Simulation summary

Within r2SCAN-D4//ωB97X-D3(BJ), the gas-phase ion-pair formation e⁻ + SH(OEt) → SH⁻ + OEt⁺ (rearranged) + e⁻ (remark: not checked against measurements) is found to have a thermodynamic energy threshold E_thr at 0 K of 6.53 eV. Within optB88-vdW//rev-vdW-DF2, IrH(PF3)3 on Ir(111) with 5.6 preadsorbed CO per nm² (1.61 nm² cell) (remark: the same calculation in rev-vdW-DF2 missed its lab check on clean surfaces) is found to have a formation energy relative to Ir(s), HF(g), PH3(g) and H2(g) of -8.17 eV and a shift in adsorption energy vs. the clean surface (positive if weaker) of 0.54 eV. Within DD-PBE0, F on O's site in amorphous In-Ga-Zn oxide (In:Ga:Zn = 10:1:1) (at an O site originally bonded to In at 2.15 Å, In at 2.15 Å, In at 2.21 Å, In at 2.21 Å) (remark: a learned potential made the glass; not checked against measurements; one site in one model) is found to have an incorporation energy of ½F2 into the O vacancy (initial charge 0, final charge +1, Fermi energy at the CBM, negative if exothermic) of -4.28 eV and an incorporation energy of ½F2 into the O vacancy (initial charge +2, final charge +1, Fermi energy at the CBM, negative if exothermic) of -5.18 eV. Within r2SCAN+rVV10//rev-vdW-DF2, SiCl3* → SiCl2* + Cl* on the Si-terminated tetragonal MoSi2(112) surface (remark: the same calculation in rev-vdW-DF2 missed its lab check) is found to have an Ea from the adsorbed reactant of 0.30 eV. Within LAK, Au2PbP2 in Cmcm (r2SCAN structure, axes a < c < b) is found to have an average carrier speed at the Fermi level of 8.07 ×10⁵ m/s. The etch step (*O)SiF3 + HF(g) + NH3(g) → *OH + NH3(g) + SiF4(g) (HF breaking the last Si-O back bond, with NH3 as the proton's relay; once the site has reacted with 1 HF) on amorphous SiO2 with 4.1 F per nm² (at the Si that starts bonded to F at 1.56, F at 1.57, F at 1.57 and O at 1.61 Å, whose 1.61 Å bond breaks, 1.45 nm² cell) was studied in HSE06-D3(BJ)//r2SCAN+rVV10 (remark: r2SCAN+rVV10 missed its lab check on barriers; a barrierless path may exist; a higher saddle may lie on the way; one patch of a glass that a learned potential made; one site of one small amorphous model; the saddle covers only a later part of the step; the surface is metastable, as it has a lower form), where its transition-state energy relative to the separated reactants equals -1.09 eV. Within r²SCAN, a Zn atom (bonded to 4 O; 3.38 Å from the defect) at interstitial H (charge -1; as a hydroxyl; nearest metals Zn at 2.5 Å, Zn at 2.6 Å, Zn at 2.7 Å, Ga at 2.8 Å and Ga at 2.8 Å) in amorphous In-Ga-Zn oxide (In:Ga:Zn = 1:3:6) (remark: such values missed their lab check; a learned potential made the glass; metals trap two of the electrons, and in HSE06 such forms are almost never as stable as charge +1) is found to have a ⁶⁷Zn quadrupole coupling constant (C_Q) of -25.9 MHz and an asymmetry ηQ of the quadrupole coupling tensor of 0.38. An arsenic–gallium divacancy in zinc blende gallium arsenide (charge +1, spin 1/2, about Cs symmetry, nucleus: Ga with 4 As at 2.45 to 2.47 Å, 2.45 Å from the atom with the most spin) was studied in PBEsol on HSE06 geometries (remark: sensitive to the k-mesh; the isotropic part lacks core polarization), where its ⁶⁹Ga isotropic hyperfine coupling equals -21.2 MHz and its ⁶⁹Ga anisotropic hyperfine parameter b (A∥ = a + 2b) equals 2.46 MHz. Within r2SCAN+rVV10, the reaction Hf-O + H2O → Hf-OH + H-O of one molecule with one Hf-O bond in glassy HfAl2O5 (at one 3.89 Å bond picked for a low transition state and for a low product, with the attacked Hf bonded to 6 O, and the leaving O to 1 Al and 2 Hf at angles of 64°, 67° and 134° to the bond) (remark: not checked against measurements; a learned potential made the glass; other bonds change too; the search is unsure in glasses with a metal; counted from a lower form of the glass) is found to have an energy of the unreacted molecule adjacent to the bond vs. the isolated molecule and guest-free glass of -1.22 eV. substitutional Ni at a site 0.7 Å below the Ru(10-10) surface was studied in rev-vdW-DF2, where its perpendicular height of nickel measured from the outermost atoms of the clean surface equals -0.72 Å, its Ni displacement from the ideal lattice site equals 0.03 Å, its Ni–Ru nearest-neighbour distance equals 2.60 Å, its partial charge on Ni from Bader analysis equals -0.03 e and its largest atomic displacement in the host lattice equals 0.03 Å. Within DD-PBE0 on HSE06 geometries, a substitutional Al impurity at the Ti site in antiferrodistortive strontium titanate (charge +1, spin 1, about C1 symmetry, nucleus: O with 2 Ti at 1.90 to 2.04 Å and 2 Sr at 2.67 to 2.72 Å, 2.72 Å from the atom with the most spin, mean of 2 alike) (remark: some of the distortion may be the host's own) is found to have a ¹⁷O isotropic hyperfine coupling constant of -3.44 MHz, an anisotropic ¹⁷O hyperfine coupling constant b (A∥ = a + 2b) of -5.09 MHz, a quadrupolar coupling constant χ of oxygen-17 of -1.41 MHz and an atomic spin population (Voronoi partitioning) of 0.060 electrons. the oxidative addition reaction Ir(CH2CHCH2)(CO)2 + NH3 → IrH(CH2CHCH2)(NH2)(CO)2 in the gas phase was studied in ωB97X-D3(BJ), where its q_Hirshfeld(Ir) in the first reactant equals 0.00 e, its reacting N-H bond distance in reactant 2 equals 1.01 Å, its MBO(N–H) for the reacting bond in the second reactant equals 1.00 and its Hirshfeld (stockholder) charge of nitrogen in the second reactant equals -0.33 e. Within HSE06, the Pt interstitial in wurtzite gallium nitride (net spin 0 μB at charge +2 and 1 μB at charge +1) (remark: other motions may carry the capture; such barriers missed their lab check, and real ones can be far lower) is found to have an electron capture barrier from Marcus theory (initial charge state +2) of 0.69 eV. the wet-etch step in which HCl in water breaks the In-O bond of the In2O3 cluster model In(OH)F(H2O)-OIn(OH)2(H2O) (3 further explicit waters, etchant at 1 mol/L, its parts already together, a path on which the metal first binds the new group) was studied in ωB97M-V/C-PCM//B3LYP-D4 (remark: this method missed its lab check; the change with temperature is unreliable; the metal has fewer neighbors than in many solids, so may react far more easily than its film; the metal may hold too few waters; ωB97M-V's barriers on metals are below measured ones; forms with a further bridge, which can be much lower, were left out), where its per-bond log10 TST rate (rate in s⁻¹) for 1 M preassociated etchant at T = 80 °C equals 3.8. Within r²SCAN, a Zn atom (neighbours O at 1.91, 2.06, 2.06 and 2.22 Å; H at 1.61 Å; nearest metal In at 2.94 Å; 1.61 Å from the defect) at interstitial H (charge 0; as H on metal; nearest metals Zn at 1.6 Å, In at 2.0 Å, Zn at 2.5 Å, Zn at 2.7 Å and Ga at 3.0 Å) in non-crystalline InGaZnO4 (remark: a learned potential made the glass; the structure isn't a minimum in HSE06; the isotropic part lacks core polarization; this form is never the stable one in HSE06) is found to have a ⁶⁷Zn Fermi contact coupling constant of -2.5 MHz, a principal ⁶⁷Zn HFCC (smallest in magnitude) of -7.7 MHz, a ⁶⁷Zn hyperfine coupling Ayy (intermediate-magnitude principal value) of -17.7 MHz and a largest-magnitude ⁶⁷Zn A-tensor principal component of 17.8 MHz. Within r2SCAN+rVV10//rev-vdW-DF2, the SiH2SiH2 adsorbate on (021)-oriented C49 TiSi2 terminated by its Si plane (lattice constants a < c < b) (remark: the same calculation in rev-vdW-DF2 missed its lab check) is found to have a formation energy referenced to gas-phase SiH4 and H2 of -1.74 eV. Within PBEsol, o-ZrO2 (Pca2₁, polar) ((001) film at +2% biaxial strain) (remark: not checked against measurements) is found to have an a-axis length of 5.362 Å, a b-axis lattice constant of 5.152 Å and a unit-cell dimension along the c axis of 5.010 Å. Within PBEsol on r2SCAN geometries, Ag migration by the vacancy mechanism in TaSi2 in P6222 (on Si's site, paired with a vacancy of Si) (remark: the same calculation in r2SCAN missed its lab check) is found to have an Ea for diffusion at constant cv of 0.87 eV. An O atom (bonded to 2 In and 2 Zn; 3.90 Å from the defect) at an O vacancy holding two H (charge 0; as two H on metals; the missing O was bonded to 1 In and 3 Zn; nearest metals Zn at 2.1 Å, Zn at 2.1 Å, Zn at 2.3 Å, In at 2.3 Å and Zn at 3.2 Å) in In-Zn-O in the amorphous phase (In:Zn at. ratio 1:3) was studied in LAK on r2SCAN geometries (remark: such values missed their lab check; a learned potential made the glass), where its nuclear quadrupole coupling constant C_Q of ¹⁷O equals -2.33 MHz. Within HSE06, interstitial F in a heterostructure of monoclinic HfO2(001) between Ti3AlC(001) electrodes (4.1 Å inside the electrode from interface 1, 7.5×10¹³ per cm²) (remark: one site in one model; run without spin) is found to have a Bader effective charge of the F atom (negative = electrons gained) of -1.02 e. Within r2SCAN+rVV10, SiF3 adsorbed on bare Cu(111) (coverage 1.14 per nm², intact) is found to have a deformation energy of the substrate of 0.01 eV, an adsorbate deformation energy of 0.08 eV, an adsorbate-surface interaction energy relative to the deformed fragments of -2.59 eV, a non-local van der Waals contribution to the adsorption energy of -0.25 eV, a change in zero-point energy upon adsorption of 0.02 eV and a highest harmonic vibrational frequency of the adsorbate of 897 1/cm. AsH2⁻ formation by dissociative electron capture in gaseous AsH2(vinyl) with loss of a C2H3 radical was studied in B2GP-PLYP-D3(BJ)//ωB97X-D3(BJ) (remark: not checked against measurements), where its thermodynamic energy threshold E_thr at 0 K equals 1.90 eV. Within RPBE//rev-vdW-DF2, Al(Me-amd)(CH3)2* → Al(CH3)2* + Me-amd* on Al/Sc-terminated Al3Sc(111) (Me-amd: N,N'-dimethylacetamidinate) is found to have a transition-state level on the energy profile, with the gas-phase reactant as zero of 0.95 eV. Within r2SCAN+rVV10, one N2 molecule in glassy HfSiO4 (at one cell's lowest site, centred 3.1 Å from the nearest atom of the undisturbed glass, closest contact N to Hf 2.71 Å, at rest) (remark: a learned potential made the glass; bonds of the glass change) is found to have a highest harmonic vibrational wavenumber of the guest in the rigid glass of 2500 1/cm, a 2nd highest harmonic frequency from the guest-only partial Hessian of 210 1/cm, a 3rd highest guest harmonic frequency in the frozen-host approximation of 140 1/cm, a 4th highest harmonic frequency of the guest (host atoms fixed) of 130 1/cm, a 5th highest harmonic frequency of the guest (host atoms fixed) of 90 1/cm and a 6th highest harmonic frequency of the guest (host atoms fixed) of 50 1/cm.